First-principles data

[r2SCAN-L] Ga₃InSb₄ (space group Pm), neutral vacant Ga site (site 2 of 3), relative to the pure elements, supercell of 32 atoms (remark: doubtful: it includes the strain energy of another functional's geometry): formation energy = 2.24 eV
[PET-MAD-S 1.6 (machine-learned potential)] Si₃Ge₂Sn (space group I4̄m2), neutral vacant Sn site, relative to the pure elements, supercell of 30 atoms: formation energy = 1.66 eV
[HSE06] Ti₃Zr₅N₈ (space group P2/m), neutral vacant Ti site (site 3 of 3), relative to the pure elements, supercell of 32 atoms (remark: doubtful: it includes the strain energy of another functional's geometry): formation energy = 3.28 eV
[HSE06] Al₄TaHf (space group F4̄3m), neutral antisite Al on the Ta sublattice, relative to the pure elements, supercell of 24 atoms (remark: doubtful: it includes the strain energy of another functional's geometry): formation energy = 1.55 eV
[PBEsol] Al₄FeY₂Ge₂ (space group I4/mmm), neutral vacant Y site, relative to the pure elements, supercell of 36 atoms: formation energy = 3.76 eV
[PBEsol] Sc₃Si₅ (space group P31m), neutral antisite Si on the Sc sublattice, scandium-rich, 24 atoms/cell: formation energy = 4.69 eV
[PBEsol] SnRh₃ (space group P6₃/mmc), neutral antisite Sn on the Rh sublattice, tin-rich, 24 atoms/cell: formation energy = -0.32 eV
[r2SCAN+D4] Zn4S3Te (space group R3m), neutral S vacancy (site 1 of 3), 32-atom cell, from the pure elements: formation energy = 4.28 eV
[PBEsol] MoW₄Nb (space group P3m1), neutral vacant Mo site, relative to the pure elements, supercell of 36 atoms (remark: doubtful): formation energy = 4.28 eV
[r2SCAN] Mg₈SrBa₃ (space group P3m1), neutral antisite Sr on the Ba sublattice (next to 3 Ba, 12 Mg and 1 Sr), relative to the pure elements, supercell of 36 atoms: formation energy = -0.02 eV
[r2SCAN] Co₃Y₂Ge (space group P6₃/mmc), neutral vacant Ge site, relative to the pure elements, supercell of 36 atoms (remark: doubtful: the cells may be in different spin or electronic states, so their differences needn't come from the stated change): formation energy = 0.99 eV
[PET-OMat-S (machine-learned potential)] Pd₉Fe₂Nb (space group P4/mmm), neutral vacant Pd site (site 1 of 4), relative to the pure elements, supercell of 48 atoms (remark: not the ground state): formation energy = 1.92 eV
[r2SCAN] Ti10PdSb5 (space group C2), neutral Pd-on-Ti antisite (6-fold site), 32-atom cell, from the pure elements: formation energy = 0.66 eV
[vdW-DF-C09] Mg₂CaBa₃ (space group P4/mmm), neutral vacant Mg site, relative to the pure elements, supercell of 24 atoms (remark: doubtful: it includes the strain energy of another functional's geometry): formation energy = 1.56 eV
[r2SCAN] Al₃InAs₄ (space group I2₁2₁2₁), neutral vacant As site (next to 3 Al and 1 In), relative to the pure elements, supercell of 32 atoms: formation energy = 3.79 eV
[HSE06] Ge₇Si₇C₂ (space group Cm), neutral vacant Ge site (site 3 of 7), relative to the pure elements, supercell of 32 atoms (remark: doubtful: it includes the strain energy of another functional's geometry): formation energy = 1.88 eV